First-principles data

1. Y-Mg-Cu compound Y5Mg13Cu5 in Cmcm, #63, (001) facet, top layer Mg, then Mg and Mg: r²SCAN workfunction 3.3 eV
2. SrCoZn2Ga in P4/mmm, (001) surface, ending in CoZn2 over SrGa: r²SCAN workfunction 4.4 eV
3. CuAu-I-type MnPd(100) surface, top layer half a plane of Mn, then Pd: r²SCAN workfunction 3.7 eV
4. Ni-Ga compound Ni2Ga3 in P-3m1, #164, (0001) facet, top layer Ga, then Ni: r²SCAN workfunction 4.6 eV
5. C15 LaMg2(111) surface in Fd-3m, #227, top layer half a plane of La, then Mg: r²SCAN workfunction 3.1 eV
6. Sr2MgReO6 in C2/m, (001) surface, ending in half a plane of Mg over O: r²SCAN workfunction 2.5 eV
7. Zr-Ta-Nb compound ZrTa4Nb5 in P4/mmm, #123, (001) facet, top layer Zr, then Nb: r²SCAN workfunction 3.4 eV
8. Heusler Au2InSc(111) surface, top layer half a plane of In, then Au: r²SCAN workfunction 4.5 eV
9. Sc3Co2Si3 (scandium cobalt silicide) in Cmcm, #63, (100) facet, top layer Sc3Co2Si3, then Sc3Co2Si3: r²SCAN workfunction 4.2 eV
10. Ba-Au-In-Sn compound BaAu2InSn in P4/nmm, #129, (001) facet, top layer In, then 2 Au: r²SCAN workfunction 4.0 eV
11. AuIn4S3 (gold indium sulfide) in Pmmn, #59, (100) facet, top layer AuIn4S3, then AuIn4S3: r²SCAN+rVV10 workfunction 4.2 eV
12. Hf2GaC (hafnium gallium carbide) in R-3m, #166, (10-14) facet, top layer Hf, then GaC: r²SCAN workfunction 3.7 eV
13. CsCl-type CuGd(100) surface, top layer Cu, then Gd: r²SCAN workfunction 4.3 eV
14. AsCNb2 MAX phase(10-11) surface in P6_3/mmc, #194, top layer As, then Nb and C: r²SCAN workfunction 4.4 eV
15. Hf3Pd4P3 (hafnium palladium phosphide) in Pnma, #62, (101) facet, top layer Pd, then P, Pd, Hf, HfP, HfPd (out of HfPd2) and P: r²SCAN workfunction 4.1 eV
16. orthorhombic samarium nickel oxide(121) surface, top layer O, then 4 O and 2 Sm: r²SCAN workfunction 5.8 eV
17. Zr-W-Mo compound ZrWMo in Imma, #74, (101) facet, top layer Zr, then Mo: r²SCAN workfunction 3.4 eV
18. ScPdGe (scandium palladium germanide) in P-62m, #189, (0001) facet, top layer Sc3Ge, then Pd3Ge2: r²SCAN workfunction 3.8 eV
19. half-Heusler CuMgSb(111) surface in F-43m, #216, top layer Sb, then Cu: r²SCAN workfunction 5.3 eV
20. lanthanum platinum borocarbide(101) surface in I4/mmm, #139, top layer half a plane of La, then Pt: r²SCAN workfunction 2.5 eV
21. Sc2Mg2CuAu2Zn in P-4m2, (101) surface, ending in CuZn over 2 Sc: r²SCAN workfunction 3.9 eV
22. Ba-Pd-Sn-Bi compound BaPd2SnBi in P2_1/m, #11, (100) facet, top layer Sn, then Pd: r²SCAN+rVV10 workfunction 3.8 eV
23. B2C2Y(100) surface in P4/mbm, #127, top layer half a plane of Y, then B: r²SCAN workfunction 2.2 eV
24. antiperovskite InLa3N(100) surface in Pm-3m, #221, top layer La2N, then LaIn: r²SCAN+rVV10 workfunction 2.8 eV